We ran hybrid DFT (HSE06) on CrMoN2 (Pmn21) and found that its calculated energy gap is 0.24 eV.

We ran r2SCAN+rVV10 on Sr2HgIn (#225) and found that its exothermicity of the N2 uptake reaction is 3.20 eV per molecule.

When Mg2GeS4 (Pnma) is calculated with DFT (r2SCAN), the ρ_calc is 2.87 g cm⁻³, the ΔE vs. competing phases is -38 meV/atom and the atomization energy per atom is 3.90 eV atom⁻¹.

We ran DFT (r2SCAN) on ZrRh4In3 (I4/mmm) and found that its E_f is -0.69 eV atom⁻¹.